DFT results

compound & space group & system & method & remark & shortest Pt–As separation, defect charge -1 [Å] & magnitude of the Pt displacement from its lattice site for defect charge -1 [Å] \\
\hline
ordered In$_{0.25}$Al$_{0.75}$As & P$\bar{4}$3m & Pt$_\text{Al}$ defect, chemically ordered alloy & r2SCAN & this charge state isn't settled & 2.45 & 0.01 \\